Formula  Space group  System  Method  Remark  Direct multiphonon capture cross-section at 300 K (hole capture at charge -1) [cm²]  Direct multiphonon capture cross-section at 150 K (hole capture at charge -1) [cm²]  Direct multiphonon capture cross-section at 450 K (hole capture at charge -1) [cm²]  Direct multiphonon capture coefficient at 300 K (hole capture at charge -1) [cm³/s]  Activation energy of the capture cross-section near 300 K (hole capture at charge -1) [eV]
α-quartz SiO2  P3221  Zr–H defect pair (Zr(Si)–H(i)), overall spin moment 1 μB when the defect charge is 0, 0 μB when it is -1, metastable arrangement when it is 0  HSE06 + one-dimensional multiphonon theory  one charge is never the lowest (negative U); the carrier moves to other atoms on the way, and a lower barrier may exist; one vibration describes it poorly; other routes probably dominate; depends on where the coupling is taken; such values missed their lab check badly, and real capture can be far faster  5.3e-18  6.9e-18  7.7e-18  3e-11  0.01